First-principles data

[r2SCAN+SOC] Ag3AuAl4 [P4/mmm]: volume = 16.4 Å3/atom